Calculated properties

| compound | space group | system | method | result |
|---|---|---|---|---|
| ScGaO3 | C2/c | holes | r2SCAN + SOC | S at carrier concentration 1e+18 cm⁻³ and T = 300 K 641 μV/K; S at carrier concentration 1e+19 cm⁻³ and T = 300 K 443 μV/K; S at carrier concentration 1e+20 cm⁻³ and T = 300 K 251 μV/K; S at carrier concentration 1e+21 cm⁻³ and T = 300 K 98 μV/K |
| K2Pb(OH)6 | R-3, No. 148 | n-type carriers | HSE06 + SOC | S at carrier concentration 1e+18 cm⁻³ and T = 300 K -402 μV/K; S at carrier concentration 1e+19 cm⁻³ and T = 300 K -212 μV/K; S at carrier concentration 1e+20 cm⁻³ and T = 300 K -68 μV/K |
| Mg2ZnO3 | Cmc21 | electrons | r2SCAN + SOC | S at carrier concentration 1e+18 cm⁻³ and T = 300 K -354 μV/K; S at carrier concentration 1e+19 cm⁻³ and T = 300 K -169 μV/K; S at carrier concentration 1e+20 cm⁻³ and T = 300 K -48 μV/K |
| La2Zr2O5S2 | I4/mmm | electrons | HSE06 + SOC | S at carrier concentration 1e+18 cm⁻³ and T = 300 K -473 μV/K; S at carrier concentration 1e+19 cm⁻³ and T = 300 K -275 μV/K; S at carrier concentration 1e+20 cm⁻³ and T = 300 K -88 μV/K; S at carrier concentration 1e+21 cm⁻³ and T = 300 K -32 μV/K |